Relaxed structures from a DFT study of these cases:
- H2 adsorbed on Cu2O(100) with 5.6 bridging OH per nm² (a model of copper's native oxide), carrying the product of Mo(cht)(CO)3 → Mo(cht)(CO)2* + CO
- the reaction Mo(cht)(CO)2* + H2 → Mo(cht)(CO)2(H2) (which leaves the surface) on Cu2O(100) with 5.6 bridging OH per nm² (a model of copper's native oxide), carrying the product of Mo(cht)(CO)3 → Mo(cht)(CO)2* + CO
- the reaction Mo(cht)(CO)2* + H2 → Mo(cht)(CO)(H2)* + CO on Cu2O(100) with 5.6 bridging OH per nm² (a model of copper's native oxide), carrying the product of Mo(cht)(CO)3 → Mo(cht)(CO)2* + CO
- the reaction Mo(cht)(CO)2* + H2 → MoH(CO)2(cht·H)* on Cu2O(100) with 5.6 bridging OH per nm² (a model of copper's native oxide), carrying the product of Mo(cht)(CO)3 → Mo(cht)(CO)2* + CO

They can include metastable forms and reference structures, such as a clean host or a free molecule. Learned potentials proposed many of the starting structures, and made any amorphous part.

A slab (C9Cu64H24MoO42), relaxed in r2SCAN+rVV10 with the first 56 atoms held:
140
Lattice="11.9648 0 0 0 11.9648 0 0 0 30" pbc="T T F"
H 2.984 0.804 6.008
H 8.967 0.816 6.012
H 5.975 3.802 6.002
H 11.955 3.81 6.005
H 2.991 6.791 6.003
H 8.97 6.787 6
H -0.001 9.783 6.015
H 5.982 9.79 6.003
O 5.976 2.989 6.521
O 11.957 2.994 6.521
O 2.989 5.976 6.522
O 8.971 5.975 6.521
O 5.98 8.975 6.521
O 11.962 8.967 6.53
O 2.984 11.954 6.526
O 8.966 11.963 6.525
Cu 1.565 0.014 7.71
Cu 4.402 0.014 7.711
Cu 7.549 0.019 7.712
Cu 10.384 0.017 7.71
Cu 1.411 3.013 7.706
Cu 4.558 3.011 7.706
Cu 7.394 3.013 7.707
Cu 10.54 3.014 7.707
Cu 1.57 6.001 7.706
Cu 4.406 5.999 7.708
Cu 7.552 5.999 7.706
Cu 10.388 6.001 7.708
Cu 1.416 8.988 7.714
Cu 4.563 8.997 7.706
Cu 7.397 8.995 7.708
Cu 10.542 8.988 7.713
O 5.975 0.001 8.656
O 2.984 2.988 8.651
O 8.967 2.99 8.653
O 5.98 5.982 8.652
O 11.962 5.983 8.652
O 2.992 8.972 8.655
O 8.968 8.971 8.656
O 11.957 11.963 8.655
Cu 2.983 1.487 9.714
Cu 5.978 1.505 9.71
Cu 8.969 1.488 9.714
Cu 11.958 1.503 9.708
Cu 2.985 4.491 9.708
Cu 5.98 4.481 9.716
Cu 8.97 4.493 9.71
Cu 11.96 4.482 9.714
Cu 2.989 7.469 9.715
Cu 5.978 7.486 9.708
Cu 8.969 7.469 9.718
Cu 11.961 7.485 9.71
Cu 2.986 10.476 9.71
Cu 5.977 10.464 9.718
Cu 8.969 10.476 9.71
Cu 11.958 10.46 9.715
O 0.014 2.989 10.786
O 5.973 2.99 10.791
O 3.012 5.977 10.789
O 8.982 5.98 10.788
O 6.004 8.971 10.794
O 11.933 8.969 10.791
O 2.951 11.961 10.794
O 8.971 11.962 10.788
Cu 4.458 0.001 11.85
Cu 4.518 5.965 11.847
Cu 1.469 8.964 11.846
Cu 4.488 8.975 11.839
Cu 1.467 0.007 11.885
Cu 7.474 0 11.854
Cu 10.444 0.014 11.885
Cu 1.494 2.967 11.875
Cu 4.487 2.965 11.875
Cu 7.473 3.002 11.855
Cu 10.491 2.993 11.86
Cu 1.524 5.943 11.864
Cu 7.505 5.984 11.874
Cu 10.475 5.951 11.856
Cu 7.489 8.981 11.889
Cu 10.476 8.981 11.913
O 5.967 0.015 12.901
O 2.989 2.944 12.942
O 8.984 3.026 12.903
O 0.015 5.911 12.911
O 6.008 5.963 12.93
O 2.975 8.965 12.895
O 11.936 0.02 12.959
O 8.98 9.003 12.973
Cu 3.109 7.384 13.822
Cu 0.045 7.508 13.809
Cu 5.927 7.553 13.847
Cu 0.032 10.378 13.844
Cu 5.898 10.405 13.842
Cu 2.996 1.377 13.897
Cu 8.936 1.476 13.877
Cu 5.995 1.574 13.87
Cu 11.961 1.579 13.928
Cu 0.039 4.372 13.909
Cu 6.016 4.391 13.879
Cu 3.09 4.526 13.861
Cu 9.032 4.566 13.893
Cu 9.035 7.417 13.899
Cu 3.012 10.529 13.862
Cu 8.957 10.588 13.906
O 8.794 0.067 15.039
O 3.175 5.967 15.016
O 0.271 8.923 15.023
O 5.779 8.979 14.999
O 0 2.988 15.127
O 5.972 2.98 15.071
O 8.994 5.982 15.065
O 2.962 11.92 15.078
H 1.213 8.931 15.26
H 4.03 5.966 15.466
H 6.782 2.964 15.597
H 9.789 6.038 15.614
H 6.554 8.993 15.584
H 3.769 11.914 15.609
H 9.478 0.093 15.724
H 0.811 2.955 15.65
H 1.7 6.793 16.407
O 8.172 9.056 16.476
C 9.331 8.892 16.592
H 11.724 5.514 16.72
Mo 11.181 8.654 17.007
C 11.027 10.596 17.106
C 1.087 7.107 17.25
O 10.833 11.74 17.217
C 11.821 6.385 17.363
H 2.453 8.658 17.621
H 9.843 6.048 18.044
C 1.527 8.201 17.957
C 10.707 6.693 18.176
C 10.505 7.81 19.023
C 11.429 8.859 19.212
C 0.967 8.659 19.28
H 9.492 7.945 19.386
H 1.429 9.611 19.542
H 11.046 9.712 19.761
H 1.228 7.947 20.075

A slab (C9Cu64H26MoO42), relaxed in r2SCAN+rVV10 with the first 56 atoms held:
142
Lattice="11.9648 0 0 0 11.9648 0 0 0 30" pbc="T T F"
H 2.984 0.804 6.008
H 8.967 0.816 6.012
H 5.975 3.802 6.002
H 11.955 3.81 6.005
H 2.991 6.791 6.003
H 8.97 6.787 6
H -0.001 9.783 6.015
H 5.982 9.79 6.003
O 5.976 2.989 6.521
O 11.957 2.994 6.521
O 2.989 5.976 6.522
O 8.971 5.975 6.521
O 5.98 8.975 6.521
O 11.962 8.967 6.53
O 2.984 11.954 6.526
O 8.966 11.963 6.525
Cu 1.565 0.014 7.71
Cu 4.402 0.014 7.711
Cu 7.549 0.019 7.712
Cu 10.384 0.017 7.71
Cu 1.411 3.013 7.706
Cu 4.558 3.011 7.706
Cu 7.394 3.013 7.707
Cu 10.54 3.014 7.707
Cu 1.57 6.001 7.706
Cu 4.406 5.999 7.708
Cu 7.552 5.999 7.706
Cu 10.388 6.001 7.708
Cu 1.416 8.988 7.714
Cu 4.563 8.997 7.706
Cu 7.397 8.995 7.708
Cu 10.542 8.988 7.713
O 5.975 0.001 8.656
O 2.984 2.988 8.651
O 8.967 2.99 8.653
O 5.98 5.982 8.652
O 11.962 5.983 8.652
O 2.992 8.972 8.655
O 8.968 8.971 8.656
O 11.957 11.963 8.655
Cu 2.983 1.487 9.714
Cu 5.978 1.505 9.71
Cu 8.969 1.488 9.714
Cu 11.958 1.503 9.708
Cu 2.985 4.491 9.708
Cu 5.98 4.481 9.716
Cu 8.97 4.493 9.71
Cu 11.96 4.482 9.714
Cu 2.989 7.469 9.715
Cu 5.978 7.486 9.708
Cu 8.969 7.469 9.718
Cu 11.961 7.485 9.71
Cu 2.986 10.476 9.71
Cu 5.977 10.464 9.718
Cu 8.969 10.476 9.71
Cu 11.958 10.46 9.715
O 0.015 2.989 10.787
O 5.975 2.99 10.791
O 3.009 5.977 10.789
O 8.982 5.98 10.788
O 6.005 8.971 10.793
O 11.937 8.969 10.792
O 2.949 11.961 10.794
O 8.963 11.962 10.789
Cu 4.516 5.962 11.845
Cu 1.472 8.96 11.848
Cu 4.492 8.974 11.84
Cu 1.461 0.005 11.88
Cu 4.452 0.002 11.854
Cu 7.467 0.002 11.857
Cu 10.439 0.012 11.882
Cu 1.495 2.969 11.875
Cu 4.49 2.965 11.875
Cu 7.474 3.001 11.857
Cu 10.492 2.992 11.861
Cu 1.522 5.941 11.865
Cu 10.474 5.95 11.857
Cu 7.504 5.981 11.872
Cu 7.491 8.982 11.887
Cu 10.478 8.979 11.911
O 5.96 0.017 12.905
O 2.992 2.947 12.942
O 8.986 3.026 12.905
O 0.014 5.906 12.912
O 6.006 5.958 12.927
O 2.98 8.96 12.896
O 11.931 0.015 12.955
O 8.982 9.002 12.971
Cu 3.115 7.383 13.827
Cu 0.041 7.503 13.809
Cu 5.937 7.548 13.844
Cu 0.024 10.372 13.842
Cu 5.906 10.405 13.84
Cu 2.968 1.382 13.897
Cu 8.944 1.476 13.878
Cu 5.995 1.575 13.877
Cu 11.952 1.575 13.924
Cu 0.032 4.367 13.91
Cu 6.02 4.388 13.88
Cu 3.095 4.527 13.864
Cu 9.024 4.568 13.894
Cu 9.024 7.417 13.898
Cu 2.979 10.525 13.859
Cu 8.965 10.586 13.906
O 8.809 0.065 15.04
O 3.182 5.966 15.021
O 0.26 8.918 15.023
O 5.805 8.975 14.996
O 5.978 2.981 15.077
O 11.951 2.983 15.126
O 8.976 5.984 15.066
O 2.881 11.921 15.065
H 1.202 8.928 15.264
H 4.037 5.964 15.471
H 6.79 2.966 15.598
H 9.767 6.043 15.62
H 6.59 8.99 15.57
H 9.496 0.092 15.721
H 0.795 2.947 15.653
H 3.648 11.9 15.651
H 1.664 6.75 16.39
O 8.167 9.084 16.495
C 9.325 8.906 16.605
H 11.669 5.497 16.709
H 4.734 10.318 16.86
Mo 11.173 8.645 17.009
C 11.04 10.59 17.11
C 1.058 7.07 17.236
O 10.857 11.735 17.218
C 11.781 6.366 17.352
H 4.507 10.739 17.433
H 2.449 8.597 17.606
C 1.517 8.156 17.944
H 9.803 6.055 18.044
C 10.676 6.688 18.173
C 10.496 7.804 19.026
C 11.435 8.839 19.213
C 0.97 8.619 19.271
H 9.488 7.949 19.398
H 1.447 9.564 19.532
H 11.067 9.696 19.767
H 1.226 7.902 20.064

A slab (C9Cu64H26MoO42), relaxed in r2SCAN+rVV10 with the first 56 atoms held:
142
Lattice="11.9648 0 0 0 11.9648 0 0 0 30" pbc="T T F"
H 2.984 0.804 6.008
H 8.967 0.816 6.012
H 5.975 3.802 6.002
H 11.955 3.81 6.005
H 2.991 6.791 6.003
H 8.97 6.787 6
H -0.001 9.783 6.015
H 5.982 9.79 6.003
O 5.976 2.989 6.521
O 11.957 2.994 6.521
O 2.989 5.976 6.522
O 8.971 5.975 6.521
O 5.98 8.975 6.521
O 11.962 8.967 6.53
O 2.984 11.954 6.526
O 8.966 11.963 6.525
Cu 1.565 0.014 7.71
Cu 4.402 0.014 7.711
Cu 7.549 0.019 7.712
Cu 10.384 0.017 7.71
Cu 1.411 3.013 7.706
Cu 4.558 3.011 7.706
Cu 7.394 3.013 7.707
Cu 10.54 3.014 7.707
Cu 1.57 6.001 7.706
Cu 4.406 5.999 7.708
Cu 7.552 5.999 7.706
Cu 10.388 6.001 7.708
Cu 1.416 8.988 7.714
Cu 4.563 8.997 7.706
Cu 7.397 8.995 7.708
Cu 10.542 8.988 7.713
O 5.975 0.001 8.656
O 2.984 2.988 8.651
O 8.967 2.99 8.653
O 5.98 5.982 8.652
O 11.962 5.983 8.652
O 2.992 8.972 8.655
O 8.968 8.971 8.656
O 11.957 11.963 8.655
Cu 2.983 1.487 9.714
Cu 5.978 1.505 9.71
Cu 8.969 1.488 9.714
Cu 11.958 1.503 9.708
Cu 2.985 4.491 9.708
Cu 5.98 4.481 9.716
Cu 8.97 4.493 9.71
Cu 11.96 4.482 9.714
Cu 2.989 7.469 9.715
Cu 5.978 7.486 9.708
Cu 8.969 7.469 9.718
Cu 11.961 7.485 9.71
Cu 2.986 10.476 9.71
Cu 5.977 10.464 9.718
Cu 8.969 10.476 9.71
Cu 11.958 10.46 9.715
O 9.007 0 10.795
O 0.021 2.987 10.783
O 5.979 2.993 10.792
O 3.009 5.976 10.79
O 8.973 5.978 10.785
O 6.034 8.968 10.793
O 11.949 8.969 10.789
O 2.88 11.962 10.795
Cu 1.554 8.948 11.742
Cu 4.424 0.005 11.793
Cu 7.466 0.005 11.8
Cu 10.471 5.945 11.847
Cu 4.52 8.969 11.839
Cu 10.447 8.993 11.846
Cu 10.504 2.945 11.863
Cu 1.504 2.97 11.865
Cu 4.484 2.982 11.866
Cu 7.485 2.984 11.852
Cu 1.516 5.937 11.864
Cu 4.509 5.973 11.859
Cu 7.501 5.98 11.88
Cu 7.524 9.005 11.886
Cu 10.46 11.948 11.931
Cu 1.44 11.907 11.958
O 5.942 0.014 12.828
O 8.999 2.946 12.906
O 2.99 2.973 12.943
O 0.003 5.885 12.912
O 6.004 5.969 12.937
O 2.998 8.978 12.883
O 9.01 9.078 12.981
O 11.917 11.882 13.045
Cu 0.118 7.544 13.675
Cu 5.917 1.59 13.798
Cu 9.06 4.52 13.837
Cu 3.074 7.372 13.799
Cu 9.094 7.433 13.815
Cu 5.964 10.403 13.795
Cu 3.227 10.551 13.814
Cu 3.088 1.388 13.872
Cu 8.661 1.434 13.882
Cu 0.099 1.522 13.921
Cu 0.107 4.348 13.9
Cu 5.955 4.396 13.88
Cu 3.03 4.558 13.874
Cu 5.972 7.554 13.861
Cu 8.724 10.658 13.911
H 1.294 9.4 14.488
O 0.358 9.146 14.559
Cu 11.215 11.037 14.61
O 5.843 2.97 15.046
O 3.059 5.992 15.049
O 9.099 5.974 14.963
O 5.907 8.998 15.001
O 8.214 0.081 15.057
O 0.148 2.948 15.095
O 3.232 11.929 15.052
H 4.102 0.012 15.472
H 3.902 5.983 15.52
H 9.923 5.972 15.467
H 0.982 2.939 15.58
H 6.63 2.932 15.604
H 6.703 9.001 15.554
H 8.797 0.153 15.828
H 2.494 8.361 16.203
O 8.522 8.844 16.375
C 9.679 9.034 16.353
H 6.088 11.906 16.483
Mo 11.554 9.408 16.59
C 10.918 11.301 16.567
H 1.046 6.66 16.831
O 10.44 0.329 17
C 1.851 8.62 17.044
H 2.662 10.558 17.034
H 5.612 11.901 17.061
C 0.898 7.594 17.365
C 1.964 9.894 17.531
C 11.697 7.684 18.146
H 11.079 6.793 18.175
C 11.77 10.11 18.737
C 11.156 8.848 18.764
C 1.301 10.358 18.797
H 1.467 11.428 18.916
H 10.145 8.759 19.145
H 11.155 10.931 19.088
H 1.749 9.862 19.668

A slab (C9Cu64H24MoO42), relaxed in r2SCAN+rVV10 with the first 56 atoms held:
140
Lattice="11.9648 0 0 0 11.9648 0 0 0 30" pbc="T T F"
H 2.984 0.804 6.008
H 8.967 0.816 6.012
H 5.975 3.802 6.002
H 11.955 3.81 6.005
H 2.991 6.791 6.003
H 8.97 6.787 6
H -0.001 9.783 6.015
H 5.982 9.79 6.003
O 5.976 2.989 6.521
O 11.957 2.994 6.521
O 2.989 5.976 6.522
O 8.971 5.975 6.521
O 5.98 8.975 6.521
O 11.962 8.967 6.53
O 2.984 11.954 6.526
O 8.966 11.963 6.525
Cu 1.565 0.014 7.71
Cu 4.402 0.014 7.711
Cu 7.549 0.019 7.712
Cu 10.384 0.017 7.71
Cu 1.411 3.013 7.706
Cu 4.558 3.011 7.706
Cu 7.394 3.013 7.707
Cu 10.54 3.014 7.707
Cu 1.57 6.001 7.706
Cu 4.406 5.999 7.708
Cu 7.552 5.999 7.706
Cu 10.388 6.001 7.708
Cu 1.416 8.988 7.714
Cu 4.563 8.997 7.706
Cu 7.397 8.995 7.708
Cu 10.542 8.988 7.713
O 5.975 0.001 8.656
O 2.984 2.988 8.651
O 8.967 2.99 8.653
O 5.98 5.982 8.652
O 11.962 5.983 8.652
O 2.992 8.972 8.655
O 8.968 8.971 8.656
O 11.957 11.963 8.655
Cu 2.983 1.487 9.714
Cu 5.978 1.505 9.71
Cu 8.969 1.488 9.714
Cu 11.958 1.503 9.708
Cu 2.985 4.491 9.708
Cu 5.98 4.481 9.716
Cu 8.97 4.493 9.71
Cu 11.96 4.482 9.714
Cu 2.989 7.469 9.715
Cu 5.978 7.486 9.708
Cu 8.969 7.469 9.718
Cu 11.961 7.485 9.71
Cu 2.986 10.476 9.71
Cu 5.977 10.464 9.718
Cu 8.969 10.476 9.71
Cu 11.958 10.46 9.715
O 0.013 2.989 10.787
O 5.972 2.99 10.791
O 3.013 5.977 10.789
O 8.979 5.98 10.788
O 6 8.971 10.794
O 11.932 8.969 10.791
O 2.953 11.961 10.794
O 8.974 11.962 10.788
Cu 4.46 0 11.85
Cu 4.518 5.964 11.849
Cu 1.466 8.961 11.848
Cu 4.484 8.973 11.839
Cu 1.47 0.004 11.885
Cu 10.449 0.012 11.884
Cu 1.493 2.966 11.875
Cu 4.487 2.963 11.875
Cu 7.472 3.001 11.856
Cu 10.489 2.993 11.86
Cu 1.524 5.938 11.862
Cu 10.472 5.947 11.854
Cu 7.501 5.983 11.874
Cu 7.485 8.982 11.889
Cu 10.474 8.979 11.912
Cu 7.478 11.964 11.854
O 5.97 0.011 12.9
O 2.989 2.942 12.942
O 8.983 3.027 12.904
O 0.014 5.9 12.906
O 6.007 5.962 12.933
O 2.972 8.961 12.896
O 11.94 0.014 12.96
O 8.977 9.003 12.971
Cu 3.107 7.381 13.825
Cu 0.033 7.498 13.803
Cu 5.924 7.552 13.849
Cu 0.019 10.369 13.844
Cu 5.892 10.403 13.842
Cu 2.992 1.375 13.897
Cu 8.955 1.477 13.878
Cu 5.995 1.569 13.87
Cu 11.956 1.574 13.928
Cu 0.034 4.364 13.908
Cu 6.015 4.387 13.88
Cu 3.091 4.524 13.862
Cu 9.021 4.568 13.894
Cu 9.023 7.418 13.899
Cu 3.005 10.525 13.863
Cu 8.979 10.586 13.908
O 8.829 0.067 15.04
O 3.172 5.964 15.018
O 0.251 8.911 15.022
O 5.77 8.979 15
O 5.971 2.975 15.071
O 11.956 2.983 15.128
O 8.973 5.984 15.065
O 2.951 11.918 15.077
H 1.192 8.916 15.264
H 4.026 5.965 15.47
H 6.781 2.959 15.596
H 9.764 6.044 15.619
H 6.543 8.996 15.588
H 3.754 11.911 15.612
H 9.517 0.094 15.72
H 0.8 2.95 15.653
H 1.63 6.715 16.379
O 8.152 9.083 16.488
C 9.308 8.901 16.597
H 11.625 5.475 16.699
Mo 11.155 8.629 17.003
C 11.036 10.574 17.114
C 1.026 7.037 17.226
O 10.864 11.721 17.228
C 11.743 6.343 17.342
H 2.431 8.551 17.602
C 1.494 8.116 17.938
H 9.762 6.049 18.033
C 10.641 6.673 18.163
C 10.47 7.789 19.018
C 11.419 8.815 19.208
C 0.952 8.578 19.267
H 9.463 7.942 19.392
H 1.438 9.517 19.534
H 11.059 9.674 19.763
H 1.199 7.854 20.056

A slab (C9Cu64H24MoO42), relaxed in r2SCAN+rVV10 with the first 56 atoms held:
140
Lattice="11.9648 0 0 0 11.9648 0 0 0 30" pbc="T T F"
H 2.984 0.804 6.008
H 8.967 0.816 6.012
H 5.975 3.802 6.002
H 11.955 3.81 6.005
H 2.991 6.791 6.003
H 8.97 6.787 6
H -0.001 9.783 6.015
H 5.982 9.79 6.003
O 5.976 2.989 6.521
O 11.957 2.994 6.521
O 2.989 5.976 6.522
O 8.971 5.975 6.521
O 5.98 8.975 6.521
O 11.962 8.967 6.53
O 2.984 11.954 6.526
O 8.966 11.963 6.525
Cu 1.565 0.014 7.71
Cu 4.402 0.014 7.711
Cu 7.549 0.019 7.712
Cu 10.384 0.017 7.71
Cu 1.411 3.013 7.706
Cu 4.558 3.011 7.706
Cu 7.394 3.013 7.707
Cu 10.54 3.014 7.707
Cu 1.57 6.001 7.706
Cu 4.406 5.999 7.708
Cu 7.552 5.999 7.706
Cu 10.388 6.001 7.708
Cu 1.416 8.988 7.714
Cu 4.563 8.997 7.706
Cu 7.397 8.995 7.708
Cu 10.542 8.988 7.713
O 5.975 0.001 8.656
O 2.984 2.988 8.651
O 8.967 2.99 8.653
O 5.98 5.982 8.652
O 11.962 5.983 8.652
O 2.992 8.972 8.655
O 8.968 8.971 8.656
O 11.957 11.963 8.655
Cu 2.983 1.487 9.714
Cu 5.978 1.505 9.71
Cu 8.969 1.488 9.714
Cu 11.958 1.503 9.708
Cu 2.985 4.491 9.708
Cu 5.98 4.481 9.716
Cu 8.97 4.493 9.71
Cu 11.96 4.482 9.714
Cu 2.989 7.469 9.715
Cu 5.978 7.486 9.708
Cu 8.969 7.469 9.718
Cu 11.961 7.485 9.71
Cu 2.986 10.476 9.71
Cu 5.977 10.464 9.718
Cu 8.969 10.476 9.71
Cu 11.958 10.46 9.715
O 0.016 2.991 10.785
O 5.963 2.99 10.791
O 2.942 5.978 10.792
O 8.973 5.977 10.79
O 6.008 8.971 10.794
O 11.945 8.971 10.792
O 3.017 11.962 10.791
O 8.98 11.959 10.786
Cu 10.476 0.02 11.849
Cu 7.467 2.964 11.849
Cu 4.449 5.97 11.846
Cu 7.467 5.968 11.845
Cu 1.482 8.974 11.846
Cu 4.498 8.961 11.845
Cu 1.528 0.031 11.864
Cu 4.523 0 11.85
Cu 1.491 3.005 11.879
Cu 4.479 3.006 11.878
Cu 10.49 2.978 11.855
Cu 1.461 5.969 11.889
Cu 10.443 5.968 11.893
Cu 7.498 8.953 11.884
Cu 10.491 8.951 11.916
Cu 7.504 11.948 11.875
O 0.015 0.067 12.905
O 8.981 2.931 12.893
O 2.983 3.021 12.95
O 5.958 5.955 12.893
O 2.985 8.971 12.901
O 6.011 11.961 12.937
O 11.933 5.975 12.969
O 8.991 8.924 12.968
Cu 5.928 7.525 13.846
Cu 0.074 10.448 13.82
Cu 3.123 10.546 13.835
Cu 3.106 1.438 13.865
Cu 9.023 1.388 13.881
Cu 0.025 1.608 13.899
Cu 6.021 1.574 13.878
Cu 5.988 4.394 13.862
Cu 11.944 4.411 13.928
Cu 8.893 4.485 13.857
Cu 3.005 4.591 13.9
Cu 8.902 7.337 13.894
Cu 3.025 7.405 13.867
Cu 0.086 7.579 13.853
Cu 5.963 10.373 13.86
Cu 9.037 10.502 13.902
O 3.218 -0.001 15.022
O 8.706 5.891 15.017
O 5.833 8.946 15.013
O 0.332 9.036 15.028
O 5.97 2.988 15.066
O 11.926 2.992 15.113
O 2.99 6.013 15.083
O 9.005 11.94 15.062
H 1.277 9.049 15.247
H 4.091 0 15.437
H 6.78 3.012 15.591
H 3.807 6.015 15.597
H 6.604 8.923 15.602
H 9.817 11.903 15.584
H 0.754 3.026 15.662
H 9.385 5.864 15.707
H 11.636 0.413 16.558
O 8.193 8.825 16.586
C 9.354 8.988 16.624
H 1.888 11.611 16.767
O 10.802 6.076 17.029
C 11.037 7.223 17.017
Mo 11.236 9.145 17.031
C 11.798 11.58 17.282
H 2.475 9.424 17.4
C 1.275 11.274 17.602
C 1.55 9.807 17.825
H 9.77 11.719 17.845
C 10.715 11.224 18.058
H 1.596 11.854 18.48
C 0.911 8.98 18.72
H 1.372 8.017 18.916
C 10.601 10.131 18.969
C 11.554 9.12 19.254
H 9.63 10.002 19.432
H 11.222 8.333 19.919

A slab (C8Cu64H26MoO41), relaxed in r2SCAN+rVV10 with the first 56 atoms held:
140
Lattice="11.9648 0 0 0 11.9648 0 0 0 30" pbc="T T F"
H 2.984 0.804 6.008
H 8.967 0.816 6.012
H 5.975 3.802 6.002
H 11.955 3.81 6.005
H 2.991 6.791 6.003
H 8.97 6.787 6
H -0.001 9.783 6.015
H 5.982 9.79 6.003
O 5.976 2.989 6.521
O 11.957 2.994 6.521
O 2.989 5.976 6.522
O 8.971 5.975 6.521
O 5.98 8.975 6.521
O 11.962 8.967 6.53
O 2.984 11.954 6.526
O 8.966 11.963 6.525
Cu 1.565 0.014 7.71
Cu 4.402 0.014 7.711
Cu 7.549 0.019 7.712
Cu 10.384 0.017 7.71
Cu 1.411 3.013 7.706
Cu 4.558 3.011 7.706
Cu 7.394 3.013 7.707
Cu 10.54 3.014 7.707
Cu 1.57 6.001 7.706
Cu 4.406 5.999 7.708
Cu 7.552 5.999 7.706
Cu 10.388 6.001 7.708
Cu 1.416 8.988 7.714
Cu 4.563 8.997 7.706
Cu 7.397 8.995 7.708
Cu 10.542 8.988 7.713
O 5.975 0.001 8.656
O 2.984 2.988 8.651
O 8.967 2.99 8.653
O 5.98 5.982 8.652
O 11.962 5.983 8.652
O 2.992 8.972 8.655
O 8.968 8.971 8.656
O 11.957 11.963 8.655
Cu 2.983 1.487 9.714
Cu 5.978 1.505 9.71
Cu 8.969 1.488 9.714
Cu 11.958 1.503 9.708
Cu 2.985 4.491 9.708
Cu 5.98 4.481 9.716
Cu 8.97 4.493 9.71
Cu 11.96 4.482 9.714
Cu 2.989 7.469 9.715
Cu 5.978 7.486 9.708
Cu 8.969 7.469 9.718
Cu 11.961 7.485 9.71
Cu 2.986 10.476 9.71
Cu 5.977 10.464 9.718
Cu 8.969 10.476 9.71
Cu 11.958 10.46 9.715
O 0.012 2.99 10.786
O 5.983 2.99 10.792
O 2.986 5.977 10.791
O 8.987 5.98 10.788
O 5.989 8.971 10.792
O 11.947 8.969 10.792
O 2.965 11.961 10.794
O 8.973 11.963 10.789
Cu 4.499 5.967 11.838
Cu 4.48 8.976 11.846
Cu 1.48 0.001 11.88
Cu 4.469 0.004 11.855
Cu 7.482 0.002 11.863
Cu 10.453 0.007 11.876
Cu 1.495 2.973 11.87
Cu 4.494 2.969 11.87
Cu 7.483 2.999 11.859
Cu 10.494 2.997 11.866
Cu 1.504 5.957 11.877
Cu 7.497 5.984 11.858
Cu 10.47 5.965 11.87
Cu 1.473 8.964 11.86
Cu 7.482 8.989 11.873
Cu 10.486 8.98 11.906
O 5.976 0.019 12.911
O 11.946 0.004 12.949
O 2.993 2.949 12.934
O 8.991 3.019 12.915
O 0.001 5.941 12.937
O 5.996 5.963 12.909
O 2.976 8.97 12.914
O 8.978 9.013 12.947
Cu 3.122 7.39 13.838
Cu 0.032 7.534 13.846
Cu 5.946 7.55 13.837
Cu 5.912 10.407 13.847
Cu 3.002 1.385 13.894
Cu 8.987 1.465 13.883
Cu 0.017 1.57 13.908
Cu 6.004 1.579 13.876
Cu 0.032 4.378 13.898
Cu 6.017 4.394 13.866
Cu 3.108 4.528 13.858
Cu 8.981 4.571 13.891
Cu 8.945 7.433 13.881
Cu 0.045 10.369 13.85
Cu 3.014 10.538 13.872
Cu 8.987 10.582 13.902
O 3.196 5.964 15.017
O 8.856 5.996 15.041
O 5.807 8.974 14.992
O 8.898 0.054 15.059
O 0.027 2.98 15.107
O 5.98 2.99 15.069
O 0.257 8.944 15.068
O 2.965 11.935 15.083
H 1.194 8.924 15.321
H 4.048 5.964 15.474
H 0.854 2.969 15.605
H 6.79 2.985 15.593
H 9.616 6.098 15.632
H 6.583 8.99 15.58
H 3.771 11.929 15.614
H 9.646 0.052 15.667
H 1.544 6.58 16.332
H 11.462 5.424 16.527
O 8.147 9.103 16.507
C 9.302 8.889 16.631
H 10.935 10.306 16.819
Mo 11.132 8.502 17.013
C 11.605 6.259 17.209
C 0.928 6.881 17.178
H 11.645 10.222 17.333
H 2.367 8.326 17.652
H 9.606 6.01 17.883
C 1.408 7.913 17.952
C 10.515 6.575 18.07
C 10.381 7.637 18.989
C 11.346 8.641 19.221
H 9.371 7.81 19.347
C 0.866 8.348 19.294
H 1.387 9.259 19.593
H 10.994 9.478 19.815
H 1.081 7.593 20.063
